Simulation summary

crystal & symmetry & functional & elastic shear modulus [GPa] & elastic modulus (E) [GPa] \\
\hline
2H-chromium disulfide & P6$_{3}$/mmc, hexagonal & r²SCAN+rVV10 & 30 & 73 \\
LiGaAl2As2Se2 & P-4m2 & r²SCAN+rVV10 & 29 & 74 \\
Zr$_{3}$SiC$_{2}$ & P6$_{3}$/mmc, hexagonal & r²SCAN & 121 & 296 \\
AgRh$_{3}$V$_{2}$O$_{10}$ & R-3m, rhombohedral & r²SCAN+rVV10 & 19 & 53 \\